With PBEsol, we obtain for Al2PAs in Pmn21 an a of 3.940 Å, a cell length b of 7.881 Å, a c lattice constant of 5.566 Å, a mass density of 3.071 g/cm³, a nearest-neighbor distance averaged over all atoms of 2.389 Å and a mean separation ⟨d⟩ between aluminum and its 4 closest neighbors of 2.413 Å.
Calculations on fcc aluminium with PBE yield an a of 4.041 Å. When it is measured, a = 4.05 Å (fcc, 298 K, X-ray diffraction).